Task: estimate the LDA+SOC result for simple cubic tin.
Answer: mean Fermi velocity 13.83 10⁵ m/s